formula & symmetry & case & functional & density of states within about 0.4 eV of the Fermi energy [states/eV per atom] \\
\hline
trigonal Hf$_{2}$Zr$_{4}$CN$_{5}$ & P3m1 & neutral V$_\text{Zr}$ center (site 4 of 4), 36-atom supercell & GGA-PBE & 0.262 \\